compound & space group & functional & result & measured \\
\hline
zinc molybdenum oxide & No. 82 & DFT (r2SCAN) & density 2.51 g/cm³; cohesive energy 5.02 eV/atom & ZnMoO4 (P-1): density = 4.34 g/cm³ \\
ordered Zr$_{0.5}$Ti$_{0.5}$ & No. 191 & DFT (r2SCAN) & density 5.62 g/cm³; energy above competing phases 47 meV/atom; cohesive energy 5.14 eV/atom; states at Fermi level 0.79 per eV per atom & - \\
epsilon-zirconium(II) hydride & - & DFT (PBE) & density 5.61 g/cm³; energy above competing phases -80 meV/atom; cohesive energy 4.15 eV/atom; states at Fermi level 0.20 per eV per atom & density = 5.61 g/cm³ (298 K), cohesive energy = 4.19 eV per atom \\
AgMn$_{3}$O$_{6}$ & No. 10 & r2SCAN+U & density 4.84 g/cm³; energy above competing phases 69 meV/atom & - \\
TlTeBrF$_{6}$ & No. 160 & r2SCAN+rVV10 & density 5.15 g/cm³; energy above competing phases 122 meV/atom; cohesive energy 3.15 eV/atom & - \\
ZnCoMn$_{2}$O$_{4}$ & No. 111 & r2SCAN+U & density 4.94 g/cm³; energy above competing phases 28 meV/atom & - \\
KYCdO$_{3}$ & No. 63 & r2SCAN+rVV10 & density 4.37 g/cm³; cohesive energy 4.80 eV/atom & - \\
Mg$_{2}$Al$_{2}$O$_{5}$ & No. 4 & DFT (r2SCAN) & density 2.72 g/cm³; cohesive energy 5.83 eV/atom & - \\